DFT results

Formula  Space group  Functional  Result  observed
Sn3SiO8  C2/m  r²SCAN  calculated band gap 2.11 eV  -
Mo (molybdenum)  -  GGA-PBEsol  density of electronic states g(E) within roughly 0.2 eV on either side of the Fermi level 0.615 states/eV per atom; average band velocity magnitude at EF 8.062 10⁵ m/s; melting temperature 2746 K  melting point = 2620 °C, or 2893 K (cubic)